Simulation summary

formula & space group & case & functional & remark & surface energy γ [J/m²] \\
\hline
(0 0 1) ScPtIn$_{2}$ surface & Cmcm & d$_{slab}$ = 15.1 Å & PET-MAD-S 1.6 (machine-learned potential) & - & 1.18 \\
(10$\bar{1}$0) Ba$_{2}$PrSbO$_{6}$ surface & R$\bar{3}$ & d$_{slab}$ = 3.5 Å & PET-OMat-S+D3(BJ) (machine-learned potential) & - & 1.11 \\
(0 0 1) Ta$_{10}$Nb surface & C2/m & d$_{slab}$ = 7.1 Å & PBEsol & - & 2.97 \\
(10$\bar{1}$0) Mg$_{3}$RhCu$_{2}$In$_{3}$ surface & P$\bar{6}$2m & d$_{slab}$ = 6.6 Å & BLYP & doubtful: it includes the strain energy of another functional's geometry & 0.57 \\
(1 1 0) AgAt surface & F$\bar{4}$3m & d$_{slab}$ = 14.1 Å & PBEsol & - & 0.06 \\
Ca2MgIn6 & P-3m1 & (11-20) surface, 9.6 Å film & r2SCAN & - & 0.68 \\
(0 1 0) SrCuMnTe$_{3}$ surface & P2$_{1}$/m & d$_{slab}$ = 4.1 Å & HSE06 & doubtful: it includes the strain energy of another functional's geometry & 0.21 \\
(1 1 0) half-Heusler HfPtPb surface & - & d$_{slab}$ = 6.8 Å & r2SCAN & - & 1.62 \\
(11$\bar{2}$0) SnGe$_{3}$C$_{2}$ surface & P3m1 & d$_{slab}$ = 7.2 Å & r2SCAN & - & 0.98 \\
(0001) Ta$_{2}$Mo$_{3}$ surface & R$\bar{3}$m & d$_{slab}$ = 18.5 Å & WC & doubtful: it includes the strain energy of another functional's geometry & 3.66 \\
(1 0 0) EuTiO$_{3}$Cl surface & C2/m & d$_{slab}$ = 9.3 Å & PBEsol+SOC & - & 0.96 \\
(1 0 0) AgCu$_{5}$ surface & Cmmm & d$_{slab}$ = 10.9 Å & PBEsol & - & 1.60 \\
(11$\bar{2}$0) Mg$_{2}$Cd$_{3}$Se$_{3}$Te$_{2}$ surface & R3m & d$_{slab}$ = 6.6 Å & r2SCAN & - & 0.37 \\
(1 0 1) TiNb$_{4}$Ge$_{3}$ surface & I4/mcm & d$_{slab}$ = 9.0 Å & PET-OMAD-S (machine-learned potential) & - & 2.00 \\
(0 1 0) Sc$_{3}$Hf$_{2}$ZrN$_{6}$ surface & C2/m & d$_{slab}$ = 14.3 Å & r²SCAN+SOC & doubtful: it includes the strain energy of another functional's geometry & 3.14 \\
(1 1 0) Ag$_{7}$Cu$_{3}$ surface & P4/mmm & d$_{slab}$ = 6.0 Å & MACE-MPA-0 (machine-learned potential) & - & 0.90 \\
(1 1 0) Ag$_{9}$Cu surface & P4/mmm & d$_{slab}$ = 8.1 Å & r2SCAN & - & 1.05 \\
BeGeAs2 & I-42d & (110) surface, 11.4 Å film & MS2 & doubtful: it includes the strain energy of another functional's geometry & 0.97 \\
(1 0 0) Ca$_{3}$Hf$_{2}$TaN$_{6}$ surface & C2/m & d$_{slab}$ = 13.9 Å & PET-OMat-S (machine-learned potential) & - & 0.91 \\
(0 1 0) WTi$_{2}$VC$_{4}$ surface & C2/m & d$_{slab}$ = 6.0 Å & PBEsol & - & 3.50 \\
RuNi4Al5 & C2/m & (110) surface, 7.7 Å film & TM & doubtful: it includes the strain energy of another functional's geometry & 2.38 \\
(1 0 0) LiBaGaP$_{2}$ surface & C2/m & d$_{slab}$ = 10.8 Å & PBEsol & - & 0.93 \\
(0 0 1) B27 FeB surface & - & d$_{slab}$ = 5.9 Å & PET-OMat-S (machine-learned potential) & - & 2.82 \\
Ca3Zn2Si4 & C2/m & (010) surface, 8.2 Å film & PBEsol & - & 1.11 \\